Calculated properties

Task: estimate the DD-PBE0 on HSE06 geometries result for a N_O-N_O pair in sinoite (disilicon dinitride oxide) (charge +1, spin 1/2, about Cs symmetry).
Answer: net spin on all the N atoms 0.97 electrons, net spin on all the O atoms 0.01 electrons and net spin on all the Si atoms 0.03 electrons

Task: estimate the DD-PBE0 on HSE06 geometries result for a N_O-N_O pair in m-zirconia (charge -1, spin 1/2, on the O site with 4 Zr at a mean 2.21 Å and the O site with 4 Zr at a mean 2.21 Å, about Ci symmetry) (remark: this charge is never the stable one).
Answer: net spin on all the N atoms 0.85 electrons, net spin on all the O atoms 0.11 electrons and net spin on all the Zr atoms 0.04 electrons